{"formula": "GaBNP", "sg": "P3m1, No. 156", "case": "+3% (0001) biaxial strain", "xc": "CHGNet 0.3.0 (machine-learned potential)", "E_strained − E_unstrained [meV/atom]": 12.42, "average in-plane stress (σxx + σyy)/2 (tensile > 0) [GPa]": 4.875}
{"formula": "c-BAs", "case": "(001) biaxial strain, ε∥ = +3%, ε⊥ = 0", "xc": "PET-OMat-S (machine-learned potential)", "E_strained − E_unstrained [meV/atom]": 23.11, "average in-plane stress (σxx + σyy)/2 (tensile > 0) [GPa]": 8.328}
{"formula": "low quartz (SiO₂)", "case": "+1.2% axial strain in the [0001] direction", "xc": "PBEsol+D3", "E_strained − E_unstrained [meV/atom]": 0.648, "σ (uniaxial, tension positive) [GPa]": 1.505}
{"formula": "LaAuGe", "sg": "P6₃mc, No. 186", "case": "-1.5% (0001) biaxial strain", "xc": "PBEsol", "E_strained − E_unstrained [meV/atom]": 5.476, "average in-plane stress (σxx + σyy)/2 (tensile > 0) [GPa]": -2.201}
{"formula": "In", "sg": "I4/mmm", "case": "+2.4% uniaxial strain along [100]", "xc": "PBE+D3", "remark": "doubtful: the k-mesh, or the interpolation on it, may be too coarse", "E_strained − E_unstrained [meV/atom]": 0.057, "σ (uniaxial, tension positive) [GPa]": 0.290}
{"formula": "B₆O", "sg": "R-3m, No. 166", "case": "-1% (0001) biaxial strain", "xc": "PBEsol", "E_strained − E_unstrained [meV/atom]": 3.447, "average in-plane stress (σxx + σyy)/2 (tensile > 0) [GPa]": -7.383}
{"formula": "wurtzite ZnS", "sg": "P63mc", "case": "+1.6% biaxial strain in the (0001) plane", "xc": "PET-OMat-S (machine-learned potential)", "E_strained − E_unstrained [meV/atom]": 4.734, "average in-plane stress (σxx + σyy)/2 (tensile > 0) [GPa]": 2.240}
{"formula": "SnSi5", "sg": "I-4m2", "case": "+3% biaxial strain in the (001) plane, other dimensions held", "xc": "PET-MAD-S 1.6 (machine-learned potential)", "E_strained − E_unstrained [meV/atom]": 20.73, "average in-plane stress (σxx + σyy)/2 (tensile > 0) [GPa]": 4.672}
{"formula": "fcc Ca", "sg": "Fm-3m", "case": "+2% biaxial strain in the (111) plane", "xc": "PET-OMat-S (machine-learned potential)", "E_strained − E_unstrained [meV/atom]": 4.011, "average in-plane stress (σxx + σyy)/2 (tensile > 0) [GPa]": 0.732}
{"formula": "Li3As", "sg": "P63/mmc", "case": "+3% uniaxial strain along [0001]", "xc": "PBEsol+D3(BJ)", "E_strained − E_unstrained [meV/atom]": 3.747, "σ (uniaxial, tension positive) [GPa]": 2.980}
{"formula": "Cu2O", "sg": "Pn-3m", "case": "+1% biaxial strain in the (001) plane", "xc": "PET-OMAD-S (machine-learned potential)", "E_strained − E_unstrained [meV/atom]": 0.027, "average in-plane stress (σxx + σyy)/2 (tensile > 0) [GPa]": 0.019}
{"formula": "Zn2STe", "sg": "R3m", "case": "-1.5% uniaxial strain along [0001], other dimensions held", "xc": "Stillinger-Weber (force field)", "E_strained − E_unstrained [meV/atom]": 2.125, "σ (uniaxial, tension positive) [GPa]": -1.881}